amorphous SiMgOxNy (Si:Mg = 94:6, O:N = 27:73)
functional: r²SCAN+rVV10
remark: a learned potential made the glass
optical relative permittivity ε_opt: 3.56
static relative permittivity: 7.69

amorphous Ge0.29As0.4Te0.31
functional: r²SCAN+rVV10
remark: a learned potential made the glass
dens.: 5.224 g/cm^3
tensile modulus: 30.678 GPa
mean coordination number (MCN): 2.997
average bond length: 2.559 Å
formation energy: 0.087 eV atom⁻¹

amorphous C-H (44 at.% H, balance C, 1.587 g/cc)
functional: r²SCAN+rVV10
remark: a learned potential made the glass
tensile modulus: 62.410 GPa
mean coordination number (MCN): 3.288
average bond length: 1.448 Å
formation energy: 0.094 eV atom⁻¹
P: 2.821 GPa

amorphous Ti0.6Pb0.4O1.6
functional: r²SCAN+rVV10
remark: a learned potential made the glass
Cahill-Pohl minimum thermal conductivity at 300 K: 0.65 W/(m·K)
Cahill-Pohl minimum thermal conductivity at high temperature: 0.69 W/(m·K)
longitudinal speed of sound: 3.59 km/s
transverse sound velocity vt: 1.90 km/s

amorphous Sn0.62Ge0.16In0.11Zn0.11O1.835
functional: r²SCAN
remark: a learned potential made the glass
static relative permittivity: 13.750

amorphous Hf2Si2O5N2, F on N's site, mean over sites
functional: HSE
remark: this method missed its lab check in oxides; a learned potential made the glass; only 3 of 6 sites gave a value
vertical CTL (+1 → +2) vs. VBM: 0.88 eV
E_CBM − ε_vert(+1→+2): 3.49 eV
vertical CTL (-1 → 0) vs. VBM: 2.88 eV
E_CBM − ε_vert(-1→0): 1.49 eV

amorphous Ti0.67Zr0.2Ta0.13O2.065
functional: r²SCAN+rVV10
remark: a learned potential made the glass
Cahill-Pohl minimum thermal conductivity at 300 K: 1.1 W/(m·K)
Cahill-Pohl minimum thermal conductivity at high temperature: 1.3 W/(m·K)
longitudinal speed of sound: 5.87 km/s
transverse sound velocity vt: 3.13 km/s

amorphous Ta–O (28.6 at.% Ta and 71.4 at.% O), P-for-Ta substitution (PTa), mean value for the sites sampled
functional: HSE
remark: this method failed its lab check; a learned potential made the glass
(0/-2) charge transition level above the VBM: 4.23 eV
(0/-2) charge transition level below the CBM: 0.65 eV